Computed values

## triclinic potassium triiodide in P-1
PBE results
calculated VBM–CBM gap: 1.33 eV